Simulation summary

In6ZnSiN8 in P-42m, #111 | PET-MAD-S 1.6 (machine-learned potential) | GH: 62.96 GPa | isotropic Young's modulus in the Voigt–Reuss–Hill (VRH) scheme: 165.6 GPa | c11: 198.5 GPa | c12: 125.6 GPa | c13: 125.0 GPa | c33: 196.3 GPa
intermetallic TiCo2Pt in P4/mmm, #123 | PBEsol | GH: 129.4 GPa | isotropic Young's modulus in the Voigt–Reuss–Hill (VRH) scheme: 306.3 GPa | c11: 301.7 GPa | c12: 124.3 GPa | c13: 94.70 GPa | c33: 236.3 GPa